Simulation summary

first transition state in the aqueous cleavage of the Si-C bond of Si(OSiH3)3-CH3 (a cluster model of a low-k organosilicate) by water (helped by ethylenediamine), 3 further explicit waters, etchant at 1 mol/L, associative path; at this point: Si-O forms and H transfer
functional: ωB97M-V/SMD//B3LYP-D4
Si–C(leaving group) Wiberg bond index: 0.80
net atomic charge of the silicon centre from intrinsic atomic orbitals: 1.76 e
IAO-derived partial atomic charge on the C being displaced: -0.91 e
Si-O WBO (bond being formed): 0.30

the second transition state in the aqueous cleavage of the Si-C bond of Si(OSiH3)(OH)2-CH3 (a cluster model of a low-k organosilicate) by OH⁻, 3 further explicit waters, etchant at 1 mol/L, associative path; at this point: Si-C breaks and H transfer
functional: ωB97M-V/SMD//B3LYP-D4
Si–C(leaving group) Wiberg bond index: 0.19
net atomic charge of the silicon centre from intrinsic atomic orbitals: 1.88 e
IAO-derived partial atomic charge on the C being displaced: -1.10 e

first transition state in the aqueous cleavage of the Si-C bond of Si(OH)3-CH(SiH3)2 (a cluster model of SiC or SiCO) by HF2⁻, 3 further explicit waters, etchant at 1 mol/L, associative path; at this point: Si-F forms
functional: ωB97M-V/SMD//B3LYP-D4
Si–C(leaving group) Wiberg bond index: 0.73
net atomic charge of the silicon centre from intrinsic atomic orbitals: 1.82 e
IAO-derived partial atomic charge on the C being displaced: -1.30 e
Si-F WBO (bond being formed): 0.19

third transition state in the aqueous cleavage of the Si-C bond of Si(CH2SiH3)2F-CH2SiH3 (a cluster model of SiC or SiCO) by water, 3 further explicit waters, in pure water, associative path; at this point: Si-C breaks and 2 H transfers
functional: ωB97M-V/SMD//B3LYP-D4
Si–C(leaving group) Wiberg bond index: 0.18
net atomic charge of the silicon centre from intrinsic atomic orbitals: 1.71 e
IAO-derived partial atomic charge on the C being displaced: -1.20 e

the first transition state in the aqueous cleavage of the Si-C bond of Si(OH)3-C(SiH3)3 (a cluster model of SiC or SiCO) by HF, 3 further explicit waters, etchant at 1 mol/L, associative path; at this point: Si-F forms
functional: ωB97M-V/SMD//B3LYP-D4
Si–C(leaving group) Wiberg bond index: 0.67
net atomic charge of the silicon centre from intrinsic atomic orbitals: 1.79 e
IAO-derived partial atomic charge on the C being displaced: -1.44 e
Si-F WBO (bond being formed): 0.27

second transition state in the aqueous cleavage of the Si-C bond of Si(OH)3-CH3 (a cluster model of a low-k organosilicate) by two HF, 3 further explicit waters, etchant at 1 mol/L, its parts already together, associative path; at this point: Si-C breaks and 2 H transfers
functional: ωB97M-V/SMD//B3LYP-D4
Si–C(leaving group) Wiberg bond index: 0.42
net atomic charge of the silicon centre from intrinsic atomic orbitals: 1.89 e
IAO-derived partial atomic charge on the C being displaced: -0.88 e

the second transition state in the aqueous cleavage of the Si-C bond of Si(OH)3-CH(SiH3)2 (a cluster model of SiC or SiCO) by acid hydrolysis with H3O⁺, 3 further explicit waters, etchant at 1 mol/L, dissociative path; at this point: Si-C breaks
functional: ωB97M-V/SMD//B3LYP-D4
Si–C(leaving group) Wiberg bond index: 0.16
net atomic charge of the silicon centre from intrinsic atomic orbitals: 1.96 e
IAO-derived partial atomic charge on the C being displaced: -1.12 e

second transition state in the aqueous cleavage of the Si-C bond of Si(OH)3-CH3 (a cluster model of a low-k organosilicate) by water (helped by ethylenediamine), 3 further explicit waters, etchant at 1 mol/L, associative path; at this point: Si-C breaks and H transfer
functional: ωB97M-V/SMD//B3LYP-D4
Si–C(leaving group) Wiberg bond index: 0.19
net atomic charge of the silicon centre from intrinsic atomic orbitals: 1.87 e
IAO-derived partial atomic charge on the C being displaced: -1.08 e

first transition state in the aqueous cleavage of the Si-C bond of Si(OH)3-CH2SiH3 (a cluster model of SiC or SiCO) by acid hydrolysis with H3O⁺, 3 further explicit waters, etchant at 1 mol/L, dissociative path; at this point: H transfer
functional: ωB97M-V/SMD//B3LYP-D4
Si–C(leaving group) Wiberg bond index: 0.54
net atomic charge of the silicon centre from intrinsic atomic orbitals: 1.91 e
IAO-derived partial atomic charge on the C being displaced: -1.14 e

first intermediate in the aqueous cleavage of the Si-C bond of Si(OH)3-CH(SiH3)2 (a cluster model of SiC or SiCO) by acid hydrolysis with H3O⁺, 3 further explicit waters, etchant at 1 mol/L, dissociative path; at this point: with the bond whole
functional: ωB97M-V/SMD//B3LYP-D4
Si–C(leaving group) Wiberg bond index: 0.23
net atomic charge of the silicon centre from intrinsic atomic orbitals: 1.94 e
IAO-derived partial atomic charge on the C being displaced: -1.14 e

intermediate in the aqueous cleavage of the Si-C bond of Si(OSiH3)2(OH)-CH3 (a cluster model of a low-k organosilicate) by F⁻, 3 further explicit waters, etchant at 1 mol/L, associative path; at this point: adduct
functional: ωB97M-V/SMD//B3LYP-D4
Si–C(leaving group) Wiberg bond index: 0.76
net atomic charge of the silicon centre from intrinsic atomic orbitals: 1.81 e
IAO-derived partial atomic charge on the C being displaced: -0.92 e
Wiberg index of the Si–F bond just formed: 0.44

second transition state in the aqueous cleavage of the Si-C bond of SiF3-CH2SiH3 (a cluster model of SiC or SiCO) by F⁻, 3 further explicit waters, etchant at 1 mol/L, associative path; at this point: Si-O forms
functional: ωB97M-V/SMD//B3LYP-D4
Si–C(leaving group) Wiberg bond index: 0.72
net atomic charge of the silicon centre from intrinsic atomic orbitals: 1.93 e
IAO-derived partial atomic charge on the C being displaced: -1.14 e
Si-O WBO (bond being formed): 0.11

first intermediate in the aqueous cleavage of the Si-C bond of Si(OH)F2-CH2SiH3 (a cluster model of SiC or SiCO) by HF2⁻, 3 further explicit waters, etchant at 1 mol/L, associative path; at this point: adduct
functional: ωB97M-V/SMD//B3LYP-D4
Si–C(leaving group) Wiberg bond index: 0.70
net atomic charge of the silicon centre from intrinsic atomic orbitals: 1.86 e
IAO-derived partial atomic charge on the C being displaced: -1.11 e

first transition state in the aqueous oxidation of the Si-C bond of Si(OH)3-CH2SiH3 (a cluster model of SiC or SiCO) by HO2⁻, 3 further explicit waters, etchant at 1 mol/L, multistep oxidation; at this point: Si-O forms
functional: ωB97M-V/SMD//B3LYP-D4
Si–C(leaving group) Wiberg bond index: 0.75
net atomic charge of the silicon centre from intrinsic atomic orbitals: 1.79 e
IAO-derived partial atomic charge on the C being displaced: -1.12 e
Si-O WBO (bond being formed): 0.20

first transition state in the aqueous cleavage of the Si-C bond of Si(OH)3-C≡CH (a cluster model of a low-k film, as made or after a plasma) by OH⁻, 3 further explicit waters, etchant at 1 mol/L, associative path; at this point: Si-O forms and H transfer
functional: ωB97M-V/SMD//B3LYP-D4
Si–C(leaving group) Wiberg bond index: 0.71
net atomic charge of the silicon centre from intrinsic atomic orbitals: 1.77 e
IAO-derived partial atomic charge on the C being displaced: -0.45 e
Si-O WBO (bond being formed): 0.21

intermediate in the aqueous cleavage of the Si-C bond of Si(OH)F2-CH3 (a cluster model of a low-k organosilicate) by water, 3 further explicit waters, in pure water, associative path; at this point: adduct
functional: ωB97M-V/SMD//B3LYP-D4
Si–C(leaving group) Wiberg bond index: 0.79
net atomic charge of the silicon centre from intrinsic atomic orbitals: 1.89 e
IAO-derived partial atomic charge on the C being displaced: -0.94 e

the second transition state in the aqueous cleavage of the Si-C bond of Si(OH)3-CH2SiH3 (a cluster model of SiC or SiCO) by acid hydrolysis with H3O⁺, no further explicit waters, etchant at 1 mol/L, direct path with no adduct; at this point: Si-O forms and Si-C breaks
functional: ωB97M-V/SMD//B3LYP-D4
Si–C(leaving group) Wiberg bond index: 0.40
net atomic charge of the silicon centre from intrinsic atomic orbitals: 1.95 e
IAO-derived partial atomic charge on the C being displaced: -1.02 e
Si-O WBO (bond being formed): 0.09

transition state in the aqueous cleavage of the Si-C bond of Si(OSiH3)3-CH3 (a cluster model of a low-k organosilicate) by acid hydrolysis with H3O⁺, 3 further explicit waters, etchant at 1 mol/L, direct path with no adduct; at this point: Si-O forms, Si-C breaks and 3 H transfers
functional: ωB97M-V/SMD//B3LYP-D4
Si–C(leaving group) Wiberg bond index: 0.45
net atomic charge of the silicon centre from intrinsic atomic orbitals: 1.93 e
IAO-derived partial atomic charge on the C being displaced: -0.89 e
Si-O WBO (bond being formed): 0.03

first transition state in the aqueous cleavage of the Si-C bond of Si(OH)3-CH2OH (a cluster model of a low-k film, as made or after a plasma) by OH⁻, 3 further explicit waters, etchant at 1 mol/L, associative path; at this point: Si-O forms
functional: ωB97M-V/SMD//B3LYP-D4
Si–C(leaving group) Wiberg bond index: 0.75
net atomic charge of the silicon centre from intrinsic atomic orbitals: 1.76 e
IAO-derived partial atomic charge on the C being displaced: -0.47 e
Si-O WBO (bond being formed): 0.23

second transition state in the aqueous cleavage of the Si-C bond of SiF3-CH3 (a cluster model of a low-k organosilicate) by HF, 1 further explicit water, etchant at 1 mol/L, associative path; at this point: Si-O forms, Si-C breaks and H transfer
functional: ωB97M-V/SMD//B3LYP-D4
Si–C(leaving group) Wiberg bond index: 0.48
net atomic charge of the silicon centre from intrinsic atomic orbitals: 2.03 e
IAO-derived partial atomic charge on the C being displaced: -0.90 e